HfN (space group Fm-3m), cleavage on the (111) plane, cut between atomic planes 1.31 Å apart, with N outermost on one side and Hf on the other | DFT-r2SCAN | surface broken bond density D_b 33.9 per nm² | longitudinal stiffness coefficient C_nnnn along the plane normal n 468 GPa